DFT results

compound & symmetry & case & theory & remark & result & experimental value \\
\hline
In$_{4}$Al$_{2}$N$_{4}$AsP & Cm & ε = +3% along [010], all other strain components zero & r²SCAN & - & mean nearest-neighbour distance 2.103 Å; shortest As–neighbor distance in the first coordination shell 2.385 Å; maximum distance from As to its first-shell neighbors 2.592 Å & - \\
indium monosulfide & - & freestanding sheet, in-plane ε$_{xx}$ = ε$_{yy}$ = -1% & r²SCAN & - & mean nearest-neighbour distance 2.520 Å; separation of the outermost nuclei along the surface normal 3.144 Å; shortest S–neighbor distance in the first coordination shell 2.520 Å; maximum distance from S to its first-shell neighbors 2.587 Å & - \\
Na & P63/mmc & - & PBEsol & doubtful & mean nearest-neighbour distance 3.711 Å; cell parameter along the c axis 6.095 Å; minimum distance from Na to any other atom 3.711 Å & a = 3.767, c = 6.154 Å (α, hP2, below 36 K) \\
Ga2CS & P3m1 & +3% biaxial strain in the (0001) plane, other dimensions held & PBE & doubtful & mean nearest-neighbour distance 2.137 Å; shortest S–neighbor distance in the first coordination shell 2.409 Å; maximum distance from S to its first-shell neighbors 2.409 Å & - \\
NbW$_{3}$Se$_{8}$ & Imm2 & ε = -4.5% along [001], all other strain components zero & PBE+D3(BJ) & - & mean nearest-neighbour distance 2.517 Å; shortest W–neighbor distance in the first coordination shell 2.508 Å; maximum distance from W to its first-shell neighbors 2.540 Å & - \\
CrNbCN & P4/mmm & on the lattice of TiNbCN & PBE & - & mean nearest-neighbour distance 2.183 Å; mean Cr-site bond distance (CN = 6) 2.189 Å & - \\
BiSb$_{3}$Se$_{3}$Te$_{3}$ & R3m & +2.4% (001) biaxial strain, out-of-plane dimension fixed & PBE+D3(BJ) & - & mean nearest-neighbour distance 2.980 Å; shortest Sb–neighbor distance in the first coordination shell 2.870 Å; maximum distance from Sb to its first-shell neighbors 3.199 Å & - \\
VFeI6 & - & sheet & PBEsol & doubtful & mean nearest-neighbour distance 2.703 Å; separation of the outermost nuclei along the surface normal 3.130 Å; lattice parameter along the a axis 6.851 Å; mean I-site bond distance (CN = 2) 2.715 Å & - \\
Ga4Sb3P & P-43m & +1% biaxial strain in the (001) plane, other dimensions held & PBEsol & - & mean nearest-neighbour distance 2.517 Å; shortest P–neighbor distance in the first coordination shell 2.443 Å; maximum distance from P to its first-shell neighbors 2.443 Å & - \\
Cd$_{3}$S$_{2}$Se & P$\bar{3}$m1 & +1.5% (10$\bar{1}$0) biaxial strain, out-of-plane dimension fixed & PBEsol & - & mean nearest-neighbour distance 2.742 Å; shortest Se–neighbor distance in the first coordination shell 2.812 Å; maximum distance from Se to its first-shell neighbors 2.826 Å & - \\
TiV$_{2}$Si$_{2}$C$_{5}$ & R3m & keeping the TiMo$_{2}$Si$_{2}$C$_{5}$ lattice & PBE & - & mean nearest-neighbour distance 1.958 Å; mean V-site bond distance (CN = 4) 1.987 Å & - \\
ordered Ta$_{0.25}$Nb$_{0.75}$C & C2/m & keeping the TaNb$_{3}$N$_{4}$ lattice & r²SCAN & - & mean nearest-neighbour distance 2.192 Å; mean C-site bond distance (CN = 6) 2.210 Å & - \\